Calculated properties

DD-PBE0 on HSE06 geometries gives a complex of a nitrogen dopant on an arsenic site and a tin dopant on a gallium site (N_As–Sn_Ga) in zinc-blende GaAs (charge 0, spin 1/2, about C3v symmetry, nucleus: As with 3 Ga at 2.45 to 2.46 Å and 1 Sn at 2.67 Å, 4.31 Å from the atom with the most spin, mean of 3 alike) (remark: a mean over unlike nuclei or directions) a quadrupole coupling eQVzz/h of ⁷⁵As of 49.5 MHz and a net spin on the atom (in its Voronoi cell) of 0.078 electrons.